DFT results

Compound & System & Theory & Remark & net charge on N from ground-state IAO population analysis [e] \\
\hline
SiO2 on Si3N4 & N atom (bonded to 3 Si at 1.70 to 1.76 Å; 2.9 Å from the defect's centre; 6.2 Å into the amorphous Si3N4 from the other interface) at an N vacancy (charge 0; spin moment 1 μB; 6.2 Å into the amorphous Si3N4 from the interface) in a stack & HSE & one small model of the interface & -1.13 \\